Calculated properties

## ScTiRh4Al2 (space group P4/mmm)
r²SCAN results
interband ε2 (3 eV): 18
interband ε2 (5 eV): 12

## ZrRu2Si2 (space group I4/mmm)
r²SCAN results
interband ε2 (0.5 eV): 29
interband ε2 (0.75 eV): 31
interband ε2 (1 eV): 27
interband ε2 (1.25 eV): 14
interband ε2 (1.5 eV): 13
interband ε2 (2 eV): 12

## tetragonal Y4ScAg5 (space group #123)
r²SCAN results
interband ε2 (0.5 eV): 64
interband ε2 (0.75 eV): 52
interband ε2 (1 eV): 19
interband ε2 (1.25 eV): 9.5
interband ε2 (1.5 eV): 6.7
interband ε2 (2 eV): 6.0

## orthorhombic Pt5Au3 (space group #47)
r²SCAN results
interband ε2 (0.5 eV): 107
interband ε2 (0.75 eV): 58
interband ε2 (1 eV): 43
interband ε2 (1.25 eV): 33
interband ε2 (1.5 eV): 26
interband ε2 (2 eV): 17

## monoclinic BiNbSe (space group #12)
r²SCAN results
interband ε2 (0.5 eV): 13
interband ε2 (0.75 eV): 20
interband ε2 (1 eV): 21
interband ε2 (1.25 eV): 16
interband ε2 (1.5 eV): 17
interband ε2 (2 eV): 16

## orthorhombic TiVAs (space group #62)
r²SCAN results
interband ε2 (0.5 eV): 76
interband ε2 (0.75 eV): 51
interband ε2 (1 eV): 36
interband ε2 (1.25 eV): 31
interband ε2 (1.5 eV): 28
interband ε2 (2 eV): 22

## tetragonal elemental rubidium (Rb) (space group #141)
r²SCAN results
interband ε2 (0.5 eV): 1.1
interband ε2 (0.75 eV): 0.43
interband ε2 (1 eV): 0.25
interband ε2 (1.25 eV): 0.18
interband ε2 (1.5 eV): 0.18
interband ε2 (2 eV): 0.23

## orthorhombic MnCr2SbO8 (space group #65)
r2SCAN+U results
interband ε2 (3 eV): 3.2
interband ε2 (5 eV): 5.2

## tetragonal CaAu2Ga2 (space group #139)
r²SCAN results
interband ε2 (3 eV): 5.4
interband ε2 (5 eV): 7.6

## tetragonal RhPt (space group #123)
r²SCAN results
interband ε2 (3 eV): 13
interband ε2 (5 eV): 4.0

## orthorhombic SrLa3Ru (space group #65)
r²SCAN results
interband ε2 (0.5 eV): 60
interband ε2 (0.75 eV): 39
interband ε2 (1 eV): 31
interband ε2 (1.25 eV): 26
interband ε2 (1.5 eV): 20
interband ε2 (2 eV): 17

## tetragonal Y2Ni3AlSi4 (space group #115)
r²SCAN results
interband ε2 (3 eV): 14
interband ε2 (5 eV): 9.0